According to r2SCAN+rVV10, the reaction In* + 3 F* + 3 HNMe2(g) → In vacancy + In(NMe2)3(g) + 3 HF(g) at a top In atom (originally bonded to 3 O and 3 F) on fluorinated (111) surface of cubic bixbyite In$_{2}$O$_{3}$, 3.4 F atoms/nm² (simulation cell with a 1.78 nm² cross-section parallel to the surface) (remark: this method missed its lab check on which materials etch) has a ΔE$_{overall}$ per atom removed of 8.45 eV.

According to DFT-HSE06, N in an interstitial position in rutile SnO$_{2}$ (remark: a lower state may be missing; the host's gap may be too narrow; this method missed its lab check) has a (3+/2+) CTL above the VBM of 1.06 eV and a (3+/2+) CTL below the CBM of 1.80 eV.

According to ωB97M-V/SMD//B3LYP-D4, the Si(OSiH$_{3}$)F$_{2}$-OSiH$_{3}$ cluster model of SiO$_{2}$ at the second transition state of silicon–oxygen bond scission by NH$_{2}$O⁻ in aqueous medium (3 further explicit waters, etchant at 1 mol/L, associative path; at this point: Si-O forms) has a Wiberg bond index of the Si–O bond to the leaving group of 0.59, an intrinsic atomic orbital partial charge on the central silicon atom of 1.91 e, an IAO charge on the leaving O of -1.03 e and a bond order (Wiberg) of the nascent Si–O bond of 0.11.

At the DFT-HSE06 level, H in an interstitial position in beta-SiC (3C polytype, charge 0, spin 1/2, about Cs symmetry, nucleus: Si with 1 H at 1.66 Å and 3 C at 1.82 Å, with the most spin) (remark: this charge is never the stable one; the cell is far too small for this state; the isotropic part lacks core polarization) shows a ²⁹Si principal hyperfine coupling constant (smallest in magnitude) of -24.4 MHz, an intermediate-magnitude principal value of the ²⁹Si hyperfine tensor of -24.4 MHz and a ²⁹Si A-tensor eigenvalue of greatest magnitude of -82.4 MHz.

According to DFT-r2SCAN, Al substitution for Ti at the (131) TB of C54 TiSi$_{2}$ (one impurity atom per 0.73 nm², a being the shortest cell edge and c the longest) (remark: not checked against measurements) has a Rice-Wang change in cleavage work per impurity atom (negative when embrittling), impurity left in place on cleavage of -0.42 eV, a ΔW$_{sep}$ per unit area, no solute redistribution after cleavage of -0.09 J m⁻² and a free-surface segregation energy ΔE$_{seg}$^FS in TiSi$_{2}$, relative to the solute on a substitutional bulk site, with the solute where cleavage leaves it (negative = segregation favored) of -0.98 eV.

According to DFT-HSE06, Ge incorporated on the N sublattice in wurtzite AlN (spin magnetic moments of 1 and 2 μB in charge states +4 and +3, respectively) (remark: one charge is never the lowest (negative U); an unsure charge correction; such values missed their lab check) has a full width at half maximum of the emission band at 0 K for electron capture at charge +4 of 0.55 eV.

According to LAK on r2SCAN geometries, an O atom (bonded to 1 In, 1 Ga and 1 Zn; 3.77 Å from the defect) at interstitial H (charge -1; as a hydroxyl; nearest metals In at 2.6 Å, Zn at 2.7 Å, In at 2.7 Å, Ga at 3.0 Å and Ga at 3.1 Å) in amorphous InGaZnO4 of low density (4.75 g/cm³) (remark: such values missed their lab check; a learned potential made the glass; metals trap two of the electrons, and in HSE06 such forms are almost never as stable as charge +1) has a ¹⁷O quadrupole coupling constant (C_Q) of 3.75 MHz.

According to ωB97X-D3(BJ), gaseous SiCl(NH2)3⁺ (doublet, cation of: triaminochlorosilane) has a largest angle subtended at Si by two N atoms of 110 degrees.

According to HSE06 on r2SCAN+rVV10 geometries, non-polar orthorhombic (Pbcn) HfO2 with Y on 6.25% of the cation sites and compensating vacancies on 1.56% of the O sites (stress-free, one quasi-random Hf30Y2O63 cell) (remark: not checked against measurements) has a highest occupied state relative to that of the ferroelectric Pca2_1 phase (anion alignment) of -0.31 eV and a CBM relative to the polar Pca21 phase's CBM, anion-aligned of -0.23 eV.

According to DFT-PBEsol, Ru adatom on Ru(0001) at a B step with a triangular microfacet and Ti at every third edge site (remark: the adatom is metastable, as it's lower once it enters or rearranges the surface; functionals disagree on its spin; the added element's arrangement is assumed) has a minimum Ru distance at the step's foot of 2.47 Å, a net Bader charge at the bottom of the step of -0.08 e and a size of the Hirshfeld local spin moment at the step foot of 0.00 μ_B.

At the DFT (LDA) level, indium-doped wurtzite GaN (8.33% of cation sites) ((0001)-oriented film at 0% biaxial strain, single Ga$_{44}$In$_{4}$N$_{48}$ special quasirandom structure, monodomain) (remark: not checked against measurements) shows a piezoelectric tensor element e33 of 0.86 C/m2, a piezoelectric tensor element e31 of -0.48 C/m2, a piezoelectric tensor element e15 of -0.33 C/m2 and a clamped-film piezoelectric coefficient e$_{31}$,f of -0.71 C/m2.

At the HISS level, a Si dangling bond (backed by two O and one Si) near the interface of SiO2 on Si(111) (1.4 Å into the amorphous SiO2 from interface 1) (remark: one site in one model; one charge is only metastable; the same calculation in HSE06 missed its lab check) shows a trap energy E$_{T}$ − E$_{V}$ for the 0/-1 transition, referenced to the Si valence band of 2.03 eV.

According to DFT-r2SCAN, He at a vacancy trap on the Ni sublattice of orthorhombic Ni1 Si1 (Pnma, No. 62) (remark: not checked against measurements) has a log₁₀ c$_{v}$ for 50% He trapping at 100 °C (c$_{v}$ in vacancies per host atom) of -24.4, a log₁₀ c$_{v}$ for 50% He trapping at 400 °C (c$_{v}$ in vacancies per host atom) of -13.8 and a log₁₀ c$_{v}$ for 50% He trapping at 800 °C (c$_{v}$ in vacancies per host atom) of -8.8.

According to r2SCAN+rVV10, (dimethylamino)trimethylsilane adsorbed on 2×1-reconstructed Si(100) with both atoms of each dimer terminated by one H apiece (cell footprint 1.18 nm²) (remark: not checked against measurements) has a molecular adsorption energy (negative if bound) of -0.45 eV.

At the DFT-PBEsol level, tetragonal (P42/nmc) HfO$_{2}$ doped with 6.25 at.% Ti (cation basis) (in-plane cell vectors of the polar phase's (111) plane scaled by -3% biaxial strain, own orientation of lowest energy, one special quasi-random Hf$_{30}$Ti$_{2}$O$_{64}$ cell) (remark: not checked against measurements; the tetragonal cell is distorted, and is tetragonal only on average) shows a mean high-frequency relative permittivity of 5.09.

According to CCSD(T)//ωB97X-D3(BJ), the gas-phase dissociation TiF3(OH) → TiF2(OH) + F (remark: not checked against measurements) has a bond cleavage energy at 0 K of 5.78 eV.

At the transition-state theory on ωB97M-V//PBE0-D3(BJ) with Lindemann falloff level, the gas-phase reaction Al(CH3CH(CH2)CH3)2(Me-amd) → Al(CH3CH(CH2)CH2)(Me-amd) + CH3CH(CH3)CH3 (Me-amd: N,N'-dimethylacetamidinate) (remark: this method missed its lab check on main-group rates) shows a log10 of the rate constant in s⁻¹ at 300 °C in 100 Pa of N$_{2}$ of -9.9.

According to optB88-vdW//rev-vdW-DF2, CH$_{2}$CHO(ads) → CH$_{2}$CH(ads) + O(ads) on the Mo(110) surface (remark: the same calculation in rev-vdW-DF2 missed its lab check) has an activation energy from the adsorbed reactant of 0.53 eV.

At the CCSD(T)//ωB97X-D3(BJ) level, the gas-phase dissociation BH(NHMe)2 → B(NHMe)2 + H (remark: not checked against measurements) shows a bond cleavage energy at 0 K of 4.59 eV.

At the RPBE//rev-vdW-DF2 level, the reaction Ni(tmeda)Cl2* + Al(CH3)2Cl* → Ni(tmeda)Cl* + Al(CH3)2Cl2* on Al/Ni-terminated NiAl(110) (tmeda: tetramethylethylenediamine) (remark: this method puts whole depositions too far uphill) shows a reaction energy relative to isolated adsorbed species, without coadsorbate interactions of -0.81 eV.

According to RPBE ΔSCF on r2SCAN+rVV10 geometries, a C atom (in C5H5Ru; bonded to H, 2 C and Ru; one of 5 alike) of the adsorbed product of the step RuCp2 → Ru(C5H5)* + C5H5* on pristine iridium (111) substrate (0.98 nm⁻² coverage) (remark: not checked against measurements; the product may have lower forms) has a ΔBE(C 1s) vs. C bonded to H, 2 C and Ru in RuCp2(g) after adding Φ of the adsorbate-free surface of -0.15 eV.

At the ωB97M-V//PBE0-D3(BJ) in PySCF level, the gas-phase reaction Ru(MeCp)2 → Ru(MeCp) + MeCp (remark: not checked against measurements; unsure, as CCSD(T) disagrees) shows a BDE_298 of 577.6 kJ/mol.

At the rev-vdW-DF2 on r2SCAN+rVV10 geometries level, the reaction Si-O + NH3 → Si-NH2 + H-O of one molecule with one Si-O bond in SiO$_{2}$ glass of ordinary density modelled by the bond-switching method (representative scissile bond of 1.61 Å, attacked Si center 4-fold coordinated by O, departing O 2-fold by Si with a bond angle of 132°) (remark: the same calculation in r2SCAN+rVV10 missed its lab check on reaction energies; the glass is a bond-switching model; the attacked bond doesn't fully break) shows a ΔE$_{r}$ with respect to the isolated gas molecule and the empty glass host (exothermic if < 0) of 1.36 eV.

At the HSE06 ΔSCF on r2SCAN geometries level, Ge incorporated on the Si sublattice in beta-Si$_{3}$N$_{4}$ (charge -2, atom: Ge with 3 N at 1.94 to 2.01 Å, part of the defect) (remark: such values missed their lab check) shows a Ge 2p BE shift referenced to the germanium-on-silicon defect with charge 0 of -2.77 eV.

At the DFT-HSE06 level, F on As's site in zinc-blende GaAs (F-43m) (charge +1, spin 1/2, about Cs symmetry, nucleus: As with 4 Ga at 2.44 to 2.46 Å, 2.45 Å from the atom with the most spin, mean of 2 alike) (remark: this charge is never the stable one; the isotropic part lacks core polarization; in a test radical the isotropic part was over 25% off the all-electron value) shows a ⁷⁵As isotropic hyperfine coupling constant a$_{iso}$ of 74.8 MHz and a ⁷⁵As anisotropic hyperfine constant b (A∥ = a + 2b) of 17.6 MHz.

At the r2SCAN + spin-orbit coupling + Boltzmann transport level, tetragonal Be2 Nb3 (P4/mbm, No. 127) (remark: the same calculation in r2SCAN missed its lab check; the mean free path is too short for Boltzmann transport to be reliable) shows a λ$_{a}$ at 295 K, electron mean free path from (ρλ)_a/ρ$_{ph}$,a of 2.17 nm, an electron mean free path in the c direction at 295 K, as the ρλ product over the electron-phonon resistivity of 2.56 nm, a current-weighted electron mean free path along the a axis at 295 K of 2.50 nm and an electron mean free path along [001], weighted by contribution to the current, at 295 K of 2.89 nm.

According to ωB97M-V//r2SCAN+rVV10, the etch reaction ZnCl2(s) + NMe3(g) → ZnCl2(NMe3)(g) of crystalline ZnCl$_{2}$ (Pna21) (remark: only r2SCAN+rVV10 has a lab check's verdict) has a ΔE$_{overall}$ per atom removed of 0.45 eV.

According to ωB97M-V//PBE0-D3(BJ), the gas-phase reaction ScCl3 → ScCl2 + Cl (remark: not checked against measurements) has an enthalpy change for the reaction at 298 K of 490.5 kJ/mol.

At the transition-state theory with Eckart tunneling on ωB97M-V//ωB97X-D3(BJ) level, the reaction of SiH$_{3}$N(CH$_{3}$)$_{2}$ with SiH$_{4}$ to form Si$_{2}$H$_{6}$ and HN(CH$_{3}$)$_{2}$ in the gas phase (remark: not checked against measurements) shows a log₁₀ of the rate coefficient in cm³ molecule⁻¹ s⁻¹ at 100 °C in the high-pressure limit of -37.6, a log₁₀ of the rate coefficient in cm³ molecule⁻¹ s⁻¹ at 200 °C in the high-pressure limit of -32.3, a log₁₀ of the rate coefficient in cm³ molecule⁻¹ s⁻¹ at 300 °C in the high-pressure limit of -28.8 and a log₁₀ of the rate coefficient in cm³ molecule⁻¹ s⁻¹ at 400 °C in the high-pressure limit of -26.4.

According to PBE0-D3(BJ)//ωB97X-D3(BJ), the gas-phase protolysis Pt(acac)2 + CH3OH → Pt(CH3O)(acac) + Hacac (Hacac: acetylacetone (enol), acac: acetylacetonate) (remark: the same calculation in ωB97M-V missed its lab check on transition metals' reaction enthalpies) has a molar reaction enthalpy Δ$_{r}$H at T = 298 K of 195.9 kJ/mol.

At the DFT-r2SCAN level, an O atom (bonded to 3 In and 1 Zn; 3.57 Å from the defect) at interstitial H (charge -1; as a hydroxyl; nearest metals In at 2.7 Å, In at 2.7 Å, In at 2.9 Å, In at 3.1 Å and Zn at 3.1 Å) in amorphous indium-zinc oxide (1:1 In:Zn) (remark: such values missed their lab check; a learned potential made the glass; it may ionize in a larger cell; metals trap two of the electrons, and in HSE06 such forms are almost never as stable as charge +1; includes a lasting rearrangement of the glass) shows a ¹⁷O quadrupole coupling constant (C_Q) of 2.00 MHz and a quadrupolar asymmetry parameter η$_{Q}$ of 0.13.

At the DFT-PBEsol level, rutile TiO$_{2}$ with 2 Ga_Ti and 2 H_i per 8-f.u. cell (lowest in energy of the arrangements tried, relaxed to σ$_{ij}$ = 0, P1 space group, indexed on the ideal rutile cell with a ≤ b) (remark: the same calculation in PBEsol on the r2SCAN+rVV10 structure missed its lab check) shows an optical relative permittivity parallel to a of 5.83, an ε$_{∞}$ along b of 5.89 and an ε$_{∞}$ along c of 6.92.